Simulation summary

Crystal  Theory  Remark  Result
amorphous Ge22In17Te61  r2SCAN+rVV10  a learned potential made the glass; this method failed its lab check; its conductivities tend to be low  Allen-Feldman thermal conductivity at 600 K 0.144 W/mK
amorphous gallium-selenium (9 at.% Ga and 91 at.% Se)  r2SCAN+rVV10  a learned potential made the glass; this method failed its lab check; its conductivities tend to be low  Allen-Feldman thermal conductivity at 600 K 0.140 W/mK
melt-quenched amorphous HfO2–ZrO2 (54 mol% HfO2, 46 mol% ZrO2)  r2SCAN+rVV10  a learned potential made the glass; this method failed its lab check; its conductivities tend to be low  Allen-Feldman thermal conductivity at 100 K 0.421 W/mK; Allen-Feldman thermal conductivity at 150 K 0.594 W/mK; Allen-Feldman thermal conductivity at 200 K 0.722 W/mK; Allen-Feldman thermal conductivity at 250 K 0.814 W/mK; Allen-Feldman thermal conductivity at 400 K 0.960 W/mK; Allen-Feldman thermal conductivity at 500 K 1.00 W/mK
amorphous Si72Ca17Al11 oxynitride with 59% N  r2SCAN+rVV10  a learned potential made the glass; this method failed its lab check; its conductivities tend to be low  Allen-Feldman thermal conductivity at 600 K 1.35 W/mK
amorphous Hf20.8Si17.7O30.8N30.8  r2SCAN+rVV10  a learned potential made the glass; this method failed its lab check; its conductivities tend to be low  Allen-Feldman thermal conductivity at 600 K 0.859 W/mK
amorphous In26.8Ga6.8Al6.4O60  r2SCAN+rVV10  a learned potential made the glass; this method failed its lab check; its conductivities tend to be low  Allen-Feldman thermal conductivity at 600 K 0.878 W/mK
amorphous boron-carbon (44 at.% B and 56 at.% C, mass density 2.977 g cm⁻³)  r2SCAN+rVV10  a learned potential made the glass; the glass is under strong stress; this method failed its lab check; its conductivities tend to be low  Allen-Feldman thermal conductivity at 600 K 3.02 W/mK
amorphous Al87Mg13 oxide  r2SCAN+rVV10  a learned potential made the glass; this method failed its lab check; its conductivities tend to be low  Allen-Feldman thermal conductivity at 600 K 1.86 W/mK
amorphous germanium-tellurium-sulfur (50 at.% Ge, 23 at.% Te and 27 at.% S)  r2SCAN+rVV10  a learned potential made the glass; this method failed its lab check; its conductivities tend to be low  Allen-Feldman thermal conductivity at 100 K 0.172 W/mK; Allen-Feldman thermal conductivity at 150 K 0.184 W/mK; Allen-Feldman thermal conductivity at 200 K 0.189 W/mK; Allen-Feldman thermal conductivity at 250 K 0.192 W/mK; Allen-Feldman thermal conductivity at 400 K 0.195 W/mK; Allen-Feldman thermal conductivity at 500 K 0.196 W/mK
amorphous InGeTe3  r2SCAN+rVV10  a learned potential made the glass; this method failed its lab check; its conductivities tend to be low  Allen-Feldman thermal conductivity at 600 K 0.144 W/mK
amorphous Al50Si50 oxynitride with 35% N  r2SCAN+rVV10  a learned potential made the glass; this method failed its lab check; its conductivities tend to be low  Allen-Feldman thermal conductivity at 100 K 0.505 W/mK; Allen-Feldman thermal conductivity at 150 K 0.785 W/mK; Allen-Feldman thermal conductivity at 200 K 0.993 W/mK; Allen-Feldman thermal conductivity at 250 K 1.15 W/mK; Allen-Feldman thermal conductivity at 400 K 1.41 W/mK; Allen-Feldman thermal conductivity at 500 K 1.50 W/mK
amorphous Ge17Ti16.3O66.7  r2SCAN+rVV10  a learned potential made the glass; this method failed its lab check; its conductivities tend to be low  Allen-Feldman thermal conductivity at 100 K 0.425 W/mK; Allen-Feldman thermal conductivity at 150 K 0.573 W/mK; Allen-Feldman thermal conductivity at 200 K 0.674 W/mK; Allen-Feldman thermal conductivity at 250 K 0.747 W/mK; Allen-Feldman thermal conductivity at 400 K 0.873 W/mK; Allen-Feldman thermal conductivity at 500 K 0.916 W/mK
amorphous Al18.6Si17.9O63.6  r2SCAN+rVV10  a learned potential made the glass; this method failed its lab check; its conductivities tend to be low  Allen-Feldman thermal conductivity at 100 K 0.466 W/mK; Allen-Feldman thermal conductivity at 150 K 0.683 W/mK; Allen-Feldman thermal conductivity at 200 K 0.840 W/mK; Allen-Feldman thermal conductivity at 250 K 0.955 W/mK; Allen-Feldman thermal conductivity at 400 K 1.16 W/mK; Allen-Feldman thermal conductivity at 500 K 1.23 W/mK
amorphous Si35.6Zr1.9O37.5N25  r2SCAN+rVV10  a learned potential made the glass; the cells have voids; this method failed its lab check; its conductivities tend to be low  Allen-Feldman thermal conductivity at 100 K 0.402 W/mK; Allen-Feldman thermal conductivity at 150 K 0.597 W/mK; Allen-Feldman thermal conductivity at 200 K 0.739 W/mK; Allen-Feldman thermal conductivity at 250 K 0.845 W/mK; Allen-Feldman thermal conductivity at 400 K 1.04 W/mK; Allen-Feldman thermal conductivity at 500 K 1.10 W/mK
amorphous In51Ge26Si23 oxide  r2SCAN+rVV10  a learned potential made the glass; this method failed its lab check; its conductivities tend to be low  Allen-Feldman thermal conductivity at 100 K 0.378 W/mK; Allen-Feldman thermal conductivity at 150 K 0.478 W/mK; Allen-Feldman thermal conductivity at 200 K 0.542 W/mK; Allen-Feldman thermal conductivity at 250 K 0.585 W/mK; Allen-Feldman thermal conductivity at 400 K 0.655 W/mK; Allen-Feldman thermal conductivity at 500 K 0.677 W/mK
amorphous Si24.9Al10.2O65  r2SCAN+rVV10  a learned potential made the glass; this method failed its lab check; its conductivities tend to be low  Allen-Feldman thermal conductivity at 100 K 0.447 W/mK; Allen-Feldman thermal conductivity at 150 K 0.632 W/mK; Allen-Feldman thermal conductivity at 200 K 0.763 W/mK; Allen-Feldman thermal conductivity at 250 K 0.859 W/mK; Allen-Feldman thermal conductivity at 400 K 1.03 W/mK; Allen-Feldman thermal conductivity at 500 K 1.09 W/mK
amorphous Pb23.3Bi14Ba9.3O53.5  r2SCAN+rVV10  a learned potential made the glass; this method failed its lab check; its conductivities tend to be low  Allen-Feldman thermal conductivity at 600 K 0.361 W/mK
amorphous germanium-arsenic-selenium (13 at.% Ge, 35 at.% As and 52 at.% Se)  r2SCAN+rVV10  a learned potential made the glass; this method failed its lab check; its conductivities tend to be low  Allen-Feldman thermal conductivity at 600 K 0.143 W/mK
amorphous Si36.2Sr5.4O19.3N39.1  r2SCAN+rVV10  a learned potential made the glass; this method failed its lab check; its conductivities tend to be low  Allen-Feldman thermal conductivity at 100 K 0.390 W/mK; Allen-Feldman thermal conductivity at 150 K 0.605 W/mK; Allen-Feldman thermal conductivity at 200 K 0.768 W/mK; Allen-Feldman thermal conductivity at 250 K 0.891 W/mK; Allen-Feldman thermal conductivity at 400 K 1.11 W/mK; Allen-Feldman thermal conductivity at 500 K 1.19 W/mK
amorphous Zn66Si22Ga12 oxide  r2SCAN+rVV10  a learned potential made the glass; this method failed its lab check; its conductivities tend to be low  Allen-Feldman thermal conductivity at 100 K 0.421 W/mK; Allen-Feldman thermal conductivity at 150 K 0.532 W/mK; Allen-Feldman thermal conductivity at 200 K 0.602 W/mK; Allen-Feldman thermal conductivity at 250 K 0.649 W/mK; Allen-Feldman thermal conductivity at 400 K 0.725 W/mK; Allen-Feldman thermal conductivity at 500 K 0.749 W/mK
amorphous Zn56Sn34W10 oxide  r2SCAN+rVV10  a learned potential made the glass; this method failed its lab check; its conductivities tend to be low  Allen-Feldman thermal conductivity at 100 K 0.432 W/mK; Allen-Feldman thermal conductivity at 150 K 0.566 W/mK; Allen-Feldman thermal conductivity at 200 K 0.656 W/mK; Allen-Feldman thermal conductivity at 250 K 0.717 W/mK; Allen-Feldman thermal conductivity at 400 K 0.813 W/mK; Allen-Feldman thermal conductivity at 500 K 0.841 W/mK
amorphous gallium-germanium-selenium (16 at.% Ga, 45 at.% Ge and 39 at.% Se)  r2SCAN+rVV10  a learned potential made the glass; this method failed its lab check; its conductivities tend to be low  Allen-Feldman thermal conductivity at 100 K 0.221 W/mK; Allen-Feldman thermal conductivity at 150 K 0.243 W/mK; Allen-Feldman thermal conductivity at 200 K 0.252 W/mK; Allen-Feldman thermal conductivity at 250 K 0.257 W/mK; Allen-Feldman thermal conductivity at 400 K 0.262 W/mK; Allen-Feldman thermal conductivity at 500 K 0.264 W/mK
amorphous Y70Al11Zr10Hf9 oxide  r2SCAN+rVV10  a learned potential made the glass; this method failed its lab check; its conductivities tend to be low  Allen-Feldman thermal conductivity at 600 K 1.02 W/mK
amorphous Ti16.6Si11.4Ta4.6O67.4  r2SCAN+rVV10  a learned potential made the glass; this method failed its lab check; its conductivities tend to be low  Allen-Feldman thermal conductivity at 600 K 0.969 W/mK